compound  case  method  remark  lower limit of log10 r_uptake(Cu(111)) − log10 r_uptake(TiO₂) at 150 °C  lower limit of log10 r_uptake(Cu(111)) − log10 r_uptake(TiO₂) at 250 °C  lower limit of log10 r_uptake(Cu(111)) − log10 r_uptake(TiO₂) at 350 °C  upper bound for the uptake rate on Cu(111) relative to that on TiO₂, as log10, at 150 °C  upper bound for the uptake rate on Cu(111) relative to that on TiO₂, as log10, at 250 °C  upper bound for the uptake rate on Cu(111) relative to that on TiO₂, as log10, at 350 °C
bare Cu(111) versus amorphous TiO2 with 4.1 OH per nm²  initial uptake of dimethylbis(methylcyclopentadienyl)hafnium with no inhibitor, precursor at 10 Pa  transition-state theory on r²SCAN+rVV10 (no better than guessing on published processes)  this method missed its lab check on sticking probabilities; first steps on ideal surfaces, not a film's selectivity; one patch of a glass that a learned potential made; the limits are for a further step that takes 1 s or no time; this approach missed its lab check on selectivity; uptake on Cu(111) may be too high  -4.6  -4.6  -4.4  0.0  -2.1  -2.6